Calculations on solid Pb(C14H24P)2 (C14H24P has SMILES Cc1c(C(C)(C)C)[p-]c(C(C)(C)C)c1C) (molecular solid, P21/c, 4 f.u. per primitive cell) with rev-vdW-DF2 yield a ⟨Pb–P⟩ of 2.870 angstrom, a min. intermol. H-H dist. of 2.10 angstrom, a min. intermol. C-C dist. of 3.31 angstrom and a shortest non-bonded C...H distance between molecules of 2.76 angstrom.